Simulation summary

compound, space group, case, method, n_film(193 nm), thin-film extinction coefficient (k) at λ = 193 nm
Na2PdS2, Cmc21, "gap: HSE06, wavelength: 193, period: 100, width: 30, height: 150", "PBEsol with the gap of HSE06, with independent particles", 1.95, 1.53